Simulation summary

NiRh2Ti (P4/mmm), Al_Ni, 1 in 8 by HSE06 → density of states within about 0.4 eV of the Fermi energy 0.585 states/eV per atom
C14 WBe2, Ta_W, 1 in 12 by HSE06 → density of states within about 0.4 eV of the Fermi energy 0.196 states/eV per atom
Ni9PtCo2 (P4/mmm), Cu_Ni (site 1 of 4), 11.1% Cu by PBEsol → density of states within about 0.4 eV of the Fermi energy 1.379 states/eV per atom, degree of spin polarisation around EF -61.83 %, net μ_spin per cell 8.546 μ_B, largest local spin magnetic moment μ_spin 1.738 μ_B
HfZrO (P3m1) by LDA (VWN) → density of states within about 0.4 eV of the Fermi energy 0.324 states/eV per atom